First-principles data

CdSTe2Zn2 (No. 156) was studied in DFT (PBEsol), where its elastic Debye temperature equals 222.9 K.

Within hybrid DFT (HSE06), substitutional Cd on the Ag site in Ag2PtSr5 (No. 15) (Cd doping level: 25%) is found to have a density of states within about 0.4 eV of the Fermi level of 0.544 states/eV per atom.